{"compound": "samarium manganese aluminum sulfide Sm₃MnAlS₇", "space_group": "P6₃, No. 173", "system": "300 K", "method": "r²SCAN", "median phonon MFP for thermal transport [nm]": 50, "median phonon group velocity (heat-carrying modes) [km s⁻¹]": 2.4, "median phonon lifetime (heat-carrying modes) [ps]": 16}